Simulation summary

a free-standing (111) film of 3 cation layers cut from non-polar orthorhombic (Pbcn) ZrO2, indexed on a 5.0 × 5.6 × 5.2 Å cell, bare | r²SCAN+rVV10 (remark: not checked against measurements; the Pbcn crystal isn't quite a minimum; the film left that phase as it relaxed, and what it became depends on the search) | average metal–oxygen bond distance for surface O bonded to 2 cations 2.01 angstrom | average net atomic charge (Bader) of surface oxygen with 2 cation neighbors -1.27 e | average metal–oxygen bond distance for surface O bonded to 3 cations 2.16 angstrom | average net atomic charge (Bader) of surface oxygen with 3 cation neighbors -1.34 e | average metal–oxygen bond distance for surface O bonded to 4 cations 2.22 angstrom | average net atomic charge (Bader) of surface oxygen with 4 cation neighbors -1.34 e
slab model of the orthorhombic Pca21 HfO₂ (111) surface (free-standing, 4 cation layers), [001] polar axis, 1×2 in-plane supercell, 1 extra O²⁻ on the positive surface and 1 missing from the negative surface per 90 Å² | r²SCAN+rVV10 (remark: not checked against measurements) | mean cation–O bond length for 2-coordinate O on the positively polarized surface 2.00 angstrom | mean QTAIM charge of O with 2 nearest-neighbour cations at the polarisation's positive face -1.26 e | mean cation–O bond length for 3-coordinate O on the positively polarized surface 2.14 angstrom | mean QTAIM charge of O with 3 nearest-neighbour cations at the polarisation's positive face -1.33 e | mean cation–O bond length for 4-coordinate O on the positively polarized surface 2.21 angstrom | mean QTAIM charge of O with 4 nearest-neighbour cations at the polarisation's positive face -1.35 e
free-standing TiO₂(101) thin film (rutile, P42/mnm, 3 cation layers), clean slab | r²SCAN+rVV10 (remark: not checked against measurements) | average metal–oxygen bond distance for surface O bonded to 2 cations 1.85 angstrom | average net atomic charge (Bader) of surface oxygen with 2 cation neighbors -1.10 e | average metal–oxygen bond distance for surface O bonded to 3 cations 2.02 angstrom | average net atomic charge (Bader) of surface oxygen with 3 cation neighbors -1.22 e
slab model of the orthorhombic Pca21 Hf₀.₅Zr₀.₅O₂ (110) surface (free-standing, 12 cation layers), polar axis: c, ordering: alternate Hf and Zr planes, adsorbates: none | r²SCAN+rVV10 (remark: not checked against measurements) | average metal–oxygen bond distance for surface O bonded to 2 cations 2.00 angstrom | average net atomic charge (Bader) of surface oxygen with 2 cation neighbors -1.26 e | average metal–oxygen bond distance for surface O bonded to 3 cations 2.11 angstrom | average net atomic charge (Bader) of surface oxygen with 3 cation neighbors -1.31 e